DFT results

Task: estimate the r²SCAN result for a Ga atom (bonded to 6 O; 2.81 Å from the defect) at interstitial H (charge -1; as a hydroxyl; nearest metals Ga at 2.3 Å, Ga at 2.4 Å, Ga at 2.6 Å, Ga at 2.7 Å and Ga at 2.8 Å) in amorphous mixed oxide of indium, gallium and zinc in the atomic proportions 1:4:1 (remark: not checked against measurements; a learned potential made the glass; metals trap two of the electrons, and in HSE06 such forms are almost never as stable as charge +1; includes a lasting rearrangement of the glass; without the cell's charged background, about 0.2 eV higher per unit of positive charge; with the core hole its sign may differ).
Answer: initial-state Ga 1s binding energy relative to the average for gallium in the defect-free film -0.24 eV and Ga 1s binding energy shift in the initial-state approximation, relative to the same atom without the defect 0.31 eV

Task: estimate the r²SCAN result for a Ga atom (bonded to 4 O; 3.58 Å from the defect) at an O vacancy (charge +2; the missing O was bonded to 1 In and 2 Ga; nearest metals Ga at 1.8 Å, In at 2.1 Å, Ga at 2.6 Å, Ga at 3.2 Å and In at 3.3 Å) in amorphous In-Ga oxide (In:Ga = 1:2) (remark: not checked against measurements; a learned potential made the glass; includes a lasting rearrangement of the glass; without the cell's charged background, about 0.2 eV higher per unit of positive charge; with the core hole its sign may differ).
Answer: initial-state Ga 1s binding energy relative to the average for gallium in the defect-free film 0.85 eV and Ga 1s binding energy shift in the initial-state approximation, relative to the same atom without the defect 0.47 eV

Task: estimate the r²SCAN result for a Ga atom (bonded to 4 O; 2.96 Å from the defect) at interstitial H (charge -1; as H on metal; nearest metals Ga at 1.6 Å, Ga at 1.9 Å, Ga at 2.9 Å, Ga at 3.0 Å and Ga at 3.4 Å) in non-crystalline Ga2O3 (remark: not checked against measurements; a learned potential made the glass; usually not the lowest form at this charge; includes a lasting rearrangement of the glass; without the cell's charged background, about 0.2 eV higher per unit of positive charge; with the core hole its sign may differ).
Answer: initial-state Ga 1s binding energy relative to the average for gallium in the defect-free film -0.06 eV and Ga 1s binding energy shift in the initial-state approximation, relative to the same atom without the defect -0.23 eV

Q: What does r²SCAN give for a Ga atom (bonded to 4 O; 3.51 Å from the defect) at an O vacancy holding one H (charge -1; as H on metal; the missing O was bonded to 2 In and 2 Ga; nearest metals Ga at 1.8 Å, In at 2.4 Å, Ga at 2.5 Å, In at 3.1 Å and In at 3.3 Å) in amorphous mixed oxide of indium, gallium and zinc in the atomic proportions 2:3:1 (remark: not checked against measurements; a learned potential made the glass; it may ionize in a larger cell; metals trap two of the electrons, and in HSE06 such forms are almost never as stable as charge +1; without the cell's charged background, about 0.2 eV higher per unit of positive charge; with the core hole its sign may differ)?
A: The initial-state Ga 1s binding energy relative to the average for gallium in the defect-free film is 0.37 eV and the Ga 1s binding energy shift in the initial-state approximation, relative to the same atom without the defect is 0.06 eV.

Q: What does r²SCAN give for a Ga atom (with a share of the trapped electrons; neighbours O at 1.89, 1.89 and 1.91 Å; nearest metal In at 2.58 Å; 3.81 Å from the defect) at an O vacancy holding one H (charge -1; as H on metal; the missing O was bonded to 3 Ga; nearest metals Ga at 1.7 Å, Ga at 1.8 Å, Ga at 2.2 Å, In at 3.2 Å and Ga at 3.4 Å) in amorphous In-Ga oxide (In:Ga = 1:5) (remark: not checked against measurements; a learned potential made the glass; metals trap two of the electrons, and in HSE06 such forms are almost never as stable as charge +1; without the cell's charged background, about 0.2 eV higher per unit of positive charge; with the core hole its sign may differ)?
A: The initial-state Ga 1s binding energy relative to the average for gallium in the defect-free film is -0.42 eV and the Ga 1s binding energy shift in the initial-state approximation, relative to the same atom without the defect is 0.04 eV.

Q: What does r²SCAN give for a Ga atom (with a share of the trapped electrons; neighbours O at 1.82, 1.85, 1.90 and 1.91 Å; nearest metal Ga at 2.80 Å; 2.4 Å from the defect) at an O vacancy (charge 0; the missing O was bonded to 3 Ga; nearest metals Ga at 1.5 Å, Ga at 1.8 Å, Ga at 2.4 Å, Zn at 3.2 Å and Ga at 3.5 Å) in amorphous Ga-Zn oxide (Ga:Zn = 5:1) (remark: not checked against measurements; a learned potential made the glass; with the core hole its sign may differ)?
A: The initial-state Ga 1s binding energy relative to the average for gallium in the defect-free film is 0.15 eV and the Ga 1s binding energy shift in the initial-state approximation, relative to the same atom without the defect is 0.11 eV.

Q: What does r²SCAN give for a Ga atom (bonded to 4 O; 3.29 Å from the defect) at an O vacancy with one H 4.2 Å away (charge -1; as H on metal; the missing O was bonded to 2 In, 1 Ga and 1 Zn; the metals nearest to the vacant site are In at 1.6 Å, In at 2.0 Å, Zn at 2.2 Å, Ga at 3.3 Å and Ga at 3.4 Å) in non-crystalline InGaZnO4 (remark: not checked against measurements; a learned potential made the glass; metals trap two of the electrons, and in HSE06 such forms are almost never as stable as charge +1; without the cell's charged background, about 0.2 eV higher per unit of positive charge; with the core hole its sign may differ)?
A: The initial-state Ga 1s binding energy relative to the average for gallium in the defect-free film is -0.29 eV and the Ga 1s binding energy shift in the initial-state approximation, relative to the same atom without the defect is -0.03 eV.

Q: What does r²SCAN give for a Ga atom (bonded to 5 O; 3.33 Å from the defect) at an O vacancy holding one H (charge -1; as H on metal; the missing O was bonded to 4 Zn; nearest metals Zn at 1.7 Å, Zn at 2.0 Å, Zn at 2.3 Å, Zn at 2.7 Å and Zn at 3.3 Å) in Ga-Zn-O in the amorphous phase (Ga:Zn at. ratio 1:2) (remark: not checked against measurements; a learned potential made the glass; it may ionize in a larger cell; metals trap two of the electrons, and in HSE06 such forms are almost never as stable as charge +1; includes a lasting rearrangement of the glass; without the cell's charged background, about 0.2 eV higher per unit of positive charge; with the core hole its sign may differ)?
A: The initial-state Ga 1s binding energy relative to the average for gallium in the defect-free film is -0.10 eV and the Ga 1s binding energy shift in the initial-state approximation, relative to the same atom without the defect is -0.28 eV.